YSc3In2N6 (Amm2) / PET-OMAD-S (machine-learned potential) (remark: without LO-TO splitting) / highest Γ-point phonon frequency 589 cm⁻¹
tetragonal Y2Mn3CoSi4 (#115) / DFT-PBEsol (remark: without LO-TO splitting) / highest Γ-point phonon frequency 426 cm⁻¹
rhombohedral Ga2Al2P3Sb (#160) / GFN1-xTB (tight binding) (remark: without LO-TO splitting) / highest Γ-point phonon frequency 454 cm⁻¹
orthorhombic RuIn2 (#70) / MACE-MPA-0 (machine-learned potential) (remark: without LO-TO splitting) / highest Γ-point phonon frequency 176 cm⁻¹
cubic Fe4Ir8In3Ga (#221) / MACE-MPA-0 (machine-learned potential) (remark: without LO-TO splitting) / highest Γ-point phonon frequency 226 cm⁻¹
monoclinic C6H8N2 (#14), P = 3 GPa / PET-MAD-S 1.6+D3(BJ) (machine-learned potential) (remark: without LO-TO splitting) / highest Γ-point phonon frequency 3169 cm⁻¹
Fe4Mn3Ni (Pmmm) / PET-OMat-S (machine-learned potential) (remark: without LO-TO splitting) / highest Γ-point phonon frequency 304 cm⁻¹
cubic LiScRhPt (#216) / DFT-HSE06 (remark: without LO-TO splitting) / highest Γ-point phonon frequency 400 cm⁻¹
monoclinic V5Al (#12) / PET-OMat-S (machine-learned potential) (remark: without LO-TO splitting) / highest Γ-point phonon frequency 340 cm⁻¹
cubic Zr3InN (#221) / PET-OMAD-S (machine-learned potential) (remark: without LO-TO splitting) / highest Γ-point phonon frequency 535 cm⁻¹
Co3Fe3Cu2 (Cmmm) / PET-OMat-S (machine-learned potential) (remark: without LO-TO splitting) / highest Γ-point phonon frequency 279 cm⁻¹
orthorhombic AlGaS3 (#25) / PET-OMAD-S (machine-learned potential) (remark: without LO-TO splitting) / highest Γ-point phonon frequency 514 cm⁻¹